Calculated properties

1. CaScCu2Si2 (space group P-3m1), on the lattice of CaScCu2Ge2: r²SCAN (remark: without LO-TO splitting) highest phonon wavenumber at q = 0 (without LO–TO splitting) 310 cm-1
2. Ag3Au2 (space group R-3m, no. 166): r²SCAN average DOS within approximately ±0.2 eV of the Fermi level 0.260 states/eV per atom
3. CaBiO3 (space group R3): r2SCAN+D3(BJ)-ATM average high-frequency dielectric constant 4.716, long-wavelength index of refraction (isotropic average) 2.172, optical anisotropy Δn (n_e − n_o) 0.009
4. ZnNb4GeC2 (space group P-6m2, no. 187): HSE06 average DOS within approximately ±0.2 eV of the Fermi level 0.343 states/eV per atom
5. AlZn2AgO4 (space group I-42m, no. 121): SevenNet-l3i5+D3(BJ) (machine-learned potential) average volume per atom 12.4 Å³/atom
6. Mg3Rh2PtIn3 (space group P-62m): mBEEF enthalpy of formation -0.56 eV/atom
7. Na2BeGeSe3S (space group P1), -0.75% biaxial strain in the (001) plane: GGA-PBEsol E(ε) − E(0) 0.587 meV atom⁻¹, average in-plane stress (tensile positive) -0.546 GPa
8. cubic BaZrO3 (space group Pm-3m), +2% uniaxial strain along [001]: r²SCAN mass density 6.105 g/cm^3, ⟨d_NN⟩ 2.278 Å, distance from oxygen to the closest atom in its first coordination shell 2.094 Å, distance from oxygen to the furthest atom in its first coordination sphere 2.145 Å, average transverse strain -0.409 % [experimental value: unstrained BaZrO3 (cubic, Pm-3m): density 6.26 g/cm³ (theoretical density)]
9. Ga3BN2As2 (space group Cm, no. 8): r²SCAN lowest optical-branch frequency at the BZ center (negative for an imaginary mode) 89.86 cm-1
10. NiZrSi (space group I4/mmm, no. 139): LDA calculated band gap 0.00 eV
11. Ga2AgHf (space group P4/mmm, no. 123): GGA-PBEsol average volume per atom 16.8 Å³/atom
12. InAgAu4 (space group C2/m, no. 12): GGA-PBEsol enthalpy of formation -0.11 eV/atom
13. NbCa2O3 (space group C2/m, no. 12): GGA-PBEsol (remark: doubtful: a missing or small moment may come from starting with too little spin, or none) calculated band gap 0.00 eV
14. ZrBe5 (space group P6/mmm, no. 191): r²SCAN mass density 3.627 g/cm^3, ⟨d_NN⟩ 2.251 Å, a 4.564 Å, unit-cell parameter c 3.459 Å, mean Zr-site bond distance (CN = 18) 2.787 Å [experimental value: density 3.598 g/cm³ (X-ray density), a = 4.564, c = 3.485 Å (CaCu5 type)]
15. BaMgSe2 (space group Cmcm): HSE06 average volume per atom 29.8 Å³/atom
16. RbKNaRhH6 (space group P3m1): BLYP electron effective mass m* 0.92 m₀
17. Mg5SrN2Sb2 (space group I4/mmm, no. 139): PBE0-1/3 calculated band gap 1.76 eV
18. Mo4Zr (space group R-3m, no. 166): HSE06 average DOS within approximately ±0.2 eV of the Fermi level 0.412 states/eV per atom
19. Rb3KCl4F4 (space group Amm2, no. 38): GGA-PBEsol Hill-averaged shear modulus G_H 8.89 GPa, aggregate Young's modulus Y (VRH) 23.51 GPa, frequency of the highest optical mode at Γ in the computed cell 427.1 cm-1, RbClF–KClF mixing energy (I4/mmm endmembers as reference) 3.442 meV atom⁻¹, VRH Poisson's ratio 0.322, v_L (polycrystal) 3.361 km/s
20. AlRhBr6 (space group C2, no. 5): r2SCAN+D3(BJ) average volume per atom 26.6 Å³/atom
21. Zn2CdCaS4 (space group Amm2, no. 38), [100] axis strained uniaxially by +0.75%: r²SCAN average volume per atom 23.6 Å³/atom
22. Y2CuTe (space group R3m): PET-OMat-S (machine-learned potential) average volume per atom 26.8 Å³/atom
23. Au2RbPS4 (space group I222, no. 23): HISS+SOC calculated minimum direct band gap 3.106 eV, hole eff. mass (directional harmonic avg.) 0.685 m₀, Hill-averaged shear modulus G_H 7.32 GPa, aggregate Young's modulus Y (VRH) 19.13 GPa, VRH Poisson's ratio 0.307, v_L (polycrystal) 2.307 km/s
24. WZnSrBaO6 (space group F-43m, no. 216): TM average volume per atom 13.1 Å³/atom